DFT results

Task: estimate the r2SCAN result for BaAlSn (Pnma).
Answer: imaginary part of the dielectric constant due to interband transitions at 0.5 eV 21, imaginary part of the dielectric constant due to interband transitions at 0.75 eV 22, imaginary part of the dielectric constant due to interband transitions at 1 eV 24, imaginary part of the dielectric constant due to interband transitions at 1.25 eV 17, imaginary part of the dielectric constant due to interband transitions at 1.5 eV 15 and imaginary part of the dielectric constant due to interband transitions at 2 eV 14

Q: What does r2SCAN give for BaMg11Pd (#12)?
A: The occupation n_5p per Ba atom is 6.0, the normalized first moment of the occupied Ba 5p projected density of states about E_F is -13.61 eV, the occupation n_4d per Pd atom is 9.7 and the normalized first moment of the occupied Pd 4d projected density of states about E_F is -2.96 eV.

Task: estimate the r2SCAN result for ordered Ba0.8Ca0.2Mg (#123).
Answer: imaginary part of the dielectric constant due to interband transitions at 0.5 eV 58, imaginary part of the dielectric constant due to interband transitions at 0.75 eV 35, imaginary part of the dielectric constant due to interband transitions at 1 eV 16, imaginary part of the dielectric constant due to interband transitions at 1.25 eV 9.8, imaginary part of the dielectric constant due to interband transitions at 1.5 eV 9.6 and imaginary part of the dielectric constant due to interband transitions at 2 eV 13

Q: What does r2SCAN+U shifted to the HSE06 gap give for Ni5ZrO4(BO3)2 (#26)?
A: The RI at 589 nm (along a) is 2.03, the refractive index for 589 nm light polarised parallel to the b-axis is 2.05 and the refractive index for 589 nm light polarised parallel to the c-axis is 2.02.

Q: What does HSE06 give for HfNb2Te2 (#139)?
A: The calculated band-gap energy is 0.00 eV.

Q: What does r2SCAN give for Cs2MnH6 (#186)?
A: The formation energy from the elements is -0.21 eV atom⁻¹.

Task: estimate the r2SCAN result for KAu(IO3)4 (#1).
Answer: E_above_hull 0.0 meV/atom, cohesive energy 2.87 eV atom⁻¹, mass per unit volume 5.20 g/cm^3 and energy of formation including the spin-orbit interaction -0.449 eV atom⁻¹

Task: estimate the GW (G₀W₀@r2SCAN) result for Zn2Si2SbAs3 (#5).
Answer: calculated band-gap energy 1.50 eV